Computed values

With DFT-HSE06, we obtain for a 2D form of AsSbSeTe₂ a calculated smallest direct gap of 0.935 eV.